DFT results

According to PBEsol, monoclinic RbKAgAs [P2$_{1}$/m] has a heat of formation of -0.36 eV atom⁻¹. According to SCAN, trigonal Ba$_{2}$SrZr$_{2}$PbO$_{9}$ [P$\bar{3}$m1] (remark: doubtful: it includes the strain energy of another functional's geometry) has a heat of formation of -3.08 eV atom⁻¹. According to r²SCAN+rVV10, orthorhombic Cs$_{8}$AgAuBr$_{6}$ [Immm] (remark: doubtful: it includes the strain energy of another functional's geometry) has a heat of formation of -1.62 eV atom⁻¹. According to HSE06, rhombohedral WNb$_{2}$Mo$_{4}$ [R3m] has a heat of formation of 0.38 eV atom⁻¹.